Simulation summary

We ran r2SCAN on TaV3O10 (P1) and found that its calculated band gap E_g is 2.06 eV.